HSEsol gives a (110)-oriented In2GaAs3 surface (C2221) (5.7 Å thick film) a theoretical E_gap of 0.83 eV. SevenNet-l3i5+D3(BJ) (machine-learned potential) predicts that Cu2La2O2SSe (P4mm) has a volume per atom of 17.0 Å³ per atom. HSEsol predicts that a substitutional Ge impurity at the Si site (GeSi) in a sheet of silicon phosphide (SiP) (1-in-32 replacement) has a theoretical maximum bandgap in the neighbourhood of the Fermi energy of 2.114 eV and a theoretical HOMO-LUMO energy gap ΔE_HL of 2.114 eV. MACE-MPA-0 (machine-learned potential) predicts that MoW2FeS4 (P-1) has a volume per atom of 16.9 Å³ per atom.